Simulation summary

We ran DFT-r2SCAN on Sn2Ca6Ge (space group P-62m) and found that its root-mean-square displacement of calcium along the c axis at 298 K is 0.118 Å, its r.m.s. amplitude of thermal vibration of Ca transverse to the c-axis at T = 298 K is 0.117 Å, its root-mean-square displacement of tin along the c axis at 298 K is 0.120 Å, its r.m.s. amplitude of thermal vibration of Sn transverse to the c-axis at T = 298 K is 0.099 Å, its root-mean-square displacement of germanium along the c axis at 298 K is 0.090 Å and its r.m.s. amplitude of thermal vibration of Ge transverse to the c-axis at T = 298 K is 0.120 Å.
When the Cu 2p core level of Cu2Ga2SeS3 (space group C2) (reference: copper, in space group 225) is calculated with DFT-r2SCAN, the binding energy below the valence band edge is 932.38 eV, the core-level ΔE_b is -0.32 eV, the initial-state term of the binding energy shift ΔE_B is -1.36 eV and the screening contribution to ΔE_B is 1.05 eV.
When valence-band holes in Pd4TiHf2As4 (space group Pm) is calculated with HSE06 with spin–orbit coupling, the Seebeck coefficient at 300 K and a carrier concentration of 1e+18 cm⁻³ is 2 μV/K, the Seebeck coefficient at 300 K and a carrier concentration of 1e+19 cm⁻³ is 3 μV/K, the Seebeck coefficient at 300 K and a carrier concentration of 1e+20 cm⁻³ is 12 μV/K and the Seebeck coefficient at 300 K and a carrier concentration of 1e+21 cm⁻³ is 27 μV/K.
We ran r2SCAN+rVV10 on AlPSe (space group C2/m) (at 600 K) and found that its percentage ratio of third-order to harmonic forces under classical thermal sampling is 23, its four-phonon percentage of the total scattering rate of heat-carrying phonons is 16 and its 100 × κ_C/(κ_P + κ_C) is 2.